51R-SiC (R3m), +1.5% uniaxial strain along [0001], other dimensions held
functional: r2SCAN
effective mass of electrons: 0.48 m0
expt.: unstrained SiC (6H, P63mc): electron mass 0.69 m_e

Ga2AlAs3 (Imm2)
functional: PBE
effective mass of electrons: 0.04 m0